Q: What does DFT (r2SCAN) give for Sr$_{3}$Ag$_{4}$Zn$_{4}$ (Immm)?
A: The volume is 24 Å3/atom.

Task: estimate the DFT (r2SCAN) result for Y4MgCu5 (P4/mmm).
Answer: Y 4d PDOS per atom integrated over occupied states 2.3, occupied Y 4d band centre relative to E$_{F}$ -2.02 eV, Cu 3d PDOS per atom integrated over occupied states 9.7 and occupied Cu 3d band centre relative to E$_{F}$ -3.15 eV

Q: What does DFT (r2SCAN) give for Fe5Ga3 (Cmmm)?
A: The CIE L* is 80, the CIELAB a* (+ red, − green) is -1, the b* (CIELAB color) is 8 and the metric chroma C*$_{ab}$ is 8.

Q: What does DFT (r2SCAN) give for TiNiIrZn (I-4m2)?
A: The bulk elastic modulus is 210 GPa.

Task: estimate the DFT (r2SCAN) result for fergusonite terbium orthoniobate.
Answer: first-neighbor distance r(Nb–O) 1.85 angstrom and first-neighbor distance r(Tb–O) 2.33 angstrom

Task: estimate the r2SCAN+rVV10 result for RbCeMnS3 (Cmcm).
Answer: Bader volume averaged over Rb sites 28.5 Å³, Bader volume averaged over Ce sites 20.2 Å³, Bader volume averaged over Mn sites 13.5 Å³ and Bader volume averaged over S sites 34.4 Å³

Q: What does r2SCAN shifted to the HSE06 gap give for EuAlF5 (Immm)?
A: The direct absorption edge (α = 1 μm⁻¹) is 4.27 eV, the calculated energy difference ΔE (absorption onset minus band gap) is 1.07 eV, the direct absorption edge (α = 10 μm⁻¹) is 4.51 eV, the direct optical absorption coefficient α at λ = 589 nm is 0.00 per μm and the maximum theoretical PV efficiency for a 0.5-micrometer-thick absorber (direct absorption only) is 0.1 %.

Q: What does r2SCAN+rVV10 give for CaInSn2Te4 (P2/m)?
A: The total DOS at the Fermi energy calculated with SOC is 0.32 per eV per atom.